Simulation summary

Task: estimate the r²SCAN result for Pt on Si's site next to interstitial C in diamond cubic Si (space group Fd-3m) (net spin 1 μB at charge +1 and 0 μB at charge 0, in a metastable form at charge 0) (remark: the same atoms are lower as another defect).
Answer: mass-weighted lattice relaxation ΔQ between the +1 and 0 charge states 0.91 amu^½ Å and maximum atomic displacement between charge states +1 and 0 0.05 Å

Q: What does HSE06 + one-dimensional multiphonon theory give for S on C's site next to interstitial C in 4H-SiC (space group P63mc) (on the hexagonal site of C, net spin 1 μB at charge +1 and 0 μB at charge 0, in a metastable form at charge 0) (remark: from an extrapolated curve; such values missed their lab check badly, and real capture can be far faster)?
A: The direct non-radiative multiphonon capture cross-section for holes at 300 K, defect initially in charge state 0 is 9.4e-20 cm², the direct non-radiative multiphonon capture cross-section for holes at 150 K, defect initially in charge state 0 is 6.7e-20 cm², the direct non-radiative multiphonon capture cross-section for holes at 450 K, defect initially in charge state 0 is 1.9e-19 cm², the direct multiphonon hole capture coefficient at 300 K for the defect in charge state 0 is 8.6e-13 cm³/s and the activation energy of the hole capture cross section near 300 K for charge state 0 is 0.03 eV.

Q: What does r2SCAN+rVV10 give for a free-standing (111) slab of cubic (Fm-3m) ZrO2 with 5 cation layers (2 substitutional (NH)_O per 45 Å² of each surface) (remark: not checked against measurements; the film left that phase as it relaxed, and what it became depends on the search)?
A: The excess stress per surface in the direction of the 7.18 Å cell edge (positive values tensile) is 3.25 N/m, the excess in-plane normal force per unit width per face perpendicular to the 7.18 Å cell edge (positive in tension) is 4.07 N/m and the excess shear stress abs(σ_12) per slab surface (axis 1 along the 7.18 Å lattice vector) is 0.72 N/m.

Q: What does HISS give for Se at the O position in bixbyite In2O3 (space group Ia-3, No. 206) (N↑ − N↓ equivalent to 1 μB at q = +3 and 0 μB at q = +2, higher-lying local minimum at q = +3) (remark: it has rearranged away from the named sites; one charge is never the lowest (negative U); the host also self-traps holes; such barriers missed their lab check, and real ones can be far lower)?
A: The classical hole capture barrier at charge +2 from the configuration coordinate diagram is 0.07 eV and the Marcus activation energy for hole capture by the defect in charge state +2 is 0.08 eV.